SrPbTi2O6 (I-42m) (+3% uniaxial strain along [001], other dimensions held) was studied in PBE, where its elastic strain energy equals 9.071 meV atom⁻¹ and its σ_uniaxial (tensile > 0) equals 7.470 GPa.
Within SevenNet-0+D3(BJ) (machine-learned potential), 3R-gallium selenide ((0001)-plane biaxial strain: +2%, cell clamped out of plane) is found to have an elastic strain energy of 6.345 meV atom⁻¹ and a mean in-plane stress (negative in compression) of 1.957 GPa.
Within PBE, InOF (Fddd) (+1.5% biaxial strain in the (010) plane, other dimensions held) (remark: doubtful) is found to have an elastic strain energy of 3.125 meV atom⁻¹.
ordered W₀.₅Mo₀.₅O₃ (P4/nmm, no. 129) ((001)-plane biaxial strain: +3%, cell clamped out of plane) was studied in PET-OMat-S (machine-learned potential), where its elastic strain energy equals 37.61 meV atom⁻¹ and its mean in-plane stress (negative in compression) equals 13.15 GPa.
Ca₄ZnO₅ (I4/mmm, no. 139) (+0.8% uniaxial strain parallel to [001]) was studied in rigid-ion Morse (force field), where its elastic strain energy equals 0.617 meV atom⁻¹ and its σ_uniaxial (tensile > 0) equals 1.906 GPa.
CsAlSeTe (Fmmm) (-1.5% uniaxial strain along [010]) was studied in PET-MAD-S 1.6 (machine-learned potential), where its elastic strain energy equals 0.462 meV atom⁻¹ and its σ_uniaxial (tensile > 0) equals -0.292 GPa.
Within MACE-MPA-0 (machine-learned potential), TiSi₂O₆ (C2, no. 5) (+2% axial strain along [010] at fixed cross-section) is found to have an elastic strain energy of 1.250 meV atom⁻¹ and a σ_uniaxial (tensile > 0) of 1.288 GPa.
ordered Ga₁.₅Al₀.₅NP (Cmm2, no. 35) ((001)-plane biaxial strain: +3.6%, cell clamped out of plane) was studied in MACE-MPA-0 (machine-learned potential), where its elastic strain energy equals 23.45 meV atom⁻¹ and its mean in-plane stress (negative in compression) equals 6.332 GPa.
Pd5Cu2 (C2/m) (+3.6% shear strain between [100] and [010]) was studied in MEAM (force field), where its elastic strain energy equals 4.565 meV atom⁻¹ and its τ equals 2.979 GPa.
Within PET-OMAD-S (machine-learned potential), SiGe₂N₄ (P2₁/m, no. 11) ((001) biaxial strain, ε = +0.5%) is found to have an elastic strain energy of 0.693 meV atom⁻¹ and a mean in-plane stress (negative in compression) of 1.847 GPa.
ordered Na₀.₈Li₀.₂Br (I4/mmm, no. 139) (+0.5% uniaxial strain parallel to [001]) was studied in r²SCAN, where its elastic strain energy equals 0.084 meV atom⁻¹ and its σ_uniaxial (tensile > 0) equals 0.211 GPa.
SiO₂ (silica) (Cc, no. 9) (under +2.4% shear between [100] and [010]) was studied in PET-OMat-S (machine-learned potential), where its elastic strain energy equals 0.798 meV atom⁻¹ and its τ equals 0.602 GPa.
Within PET-OMat-S+D3(BJ) (machine-learned potential), ordered In₀.₆Ga₀.₂Al₀.₂Sb (Cm, no. 8) ((100)-plane biaxial strain: +3%, cell clamped out of plane) is found to have an elastic strain energy of 18.39 meV atom⁻¹ and a mean in-plane stress (negative in compression) of 2.793 GPa.
Within PET-OMAD-S+D3(BJ) (machine-learned potential), ordered Mo₀.₂₅W₀.₇₅S₁.₅Se₀.₅ (Cm, no. 8) (-0.8% uniaxial strain parallel to [001]) is found to have an elastic strain energy of 0.802 meV atom⁻¹ and a σ_uniaxial (tensile > 0) of -1.855 GPa.
Within PBEsol, ordered LiTa₀.₅Nb₀.₅O₃ (C2/m, no. 12) (+2.4% uniaxial strain parallel to [100]) is found to have an elastic strain energy of 3.154 meV atom⁻¹ and a σ_uniaxial (tensile > 0) of 3.843 GPa.
Within r²SCAN, Hf₄ZrNbN₆ (P3m1, no. 156) ((0001) biaxial strain, ε = -1.5%) (remark: doubtful) is found to have an elastic strain energy of 8.010 meV atom⁻¹.
CdGa2O4 (R3m) (+3% shear strain between [1-100] and [0001]) was studied in MACE-MPA-0 (machine-learned potential), where its elastic strain energy equals 0.879 meV atom⁻¹ and its τ equals 0.756 GPa.
NiSi₂ (nickel disilicide) (Fm-3m, no. 225) (+3.6% axial strain along [001] at fixed cross-section) was studied in PET-OMat-S (machine-learned potential), where its elastic strain energy equals 9.548 meV atom⁻¹ and its σ_uniaxial (tensile > 0) equals 6.148 GPa.
ordered InTe₀.₅Se₀.₂₅S₀.₂₅ (Fmm2, no. 42) ((010) biaxial strain, ε = +2%) was studied in PET-OMat-S (machine-learned potential), where its elastic strain energy equals 3.821 meV atom⁻¹ and its mean in-plane stress (negative in compression) equals 0.957 GPa.
Within SevenNet-0 (machine-learned potential), ordered Ta₀.₅Nb₀.₅O₂ (Pmmm, no. 47) (-1.2% uniaxial strain parallel to [010]) is found to have an elastic strain energy of 2.090 meV atom⁻¹ and a σ_uniaxial (tensile > 0) of -4.509 GPa.
IrCo₂Pt (I-4m2, no. 119) ((100) biaxial strain, ε = -1%) was studied in SevenNet-0 (machine-learned potential), where its elastic strain energy equals 1.018 meV atom⁻¹ and its mean in-plane stress (negative in compression) equals -1.233 GPa.
Within MACE-MPA-0 (machine-learned potential), Pb2TiMnO6 (P4/mmm) (+2% biaxial strain in the (001) plane, other dimensions held) is found to have an elastic strain energy of 10.57 meV atom⁻¹ and a mean in-plane stress (negative in compression) of 6.531 GPa.
Within SevenNet-l3i5 (machine-learned potential), FeNiB₂ (Pmc2₁, no. 26) (-0.75% uniaxial strain parallel to [100]) is found to have an elastic strain energy of 0.252 meV atom⁻¹ and a σ_uniaxial (tensile > 0) of -1.312 GPa.
TiSiC₂ (R3m, no. 160) (+3.6% axial strain along [0001] at fixed cross-section) was studied in LDA, where its elastic strain energy equals 17.20 meV atom⁻¹ and its σ_uniaxial (tensile > 0) equals 13.19 GPa.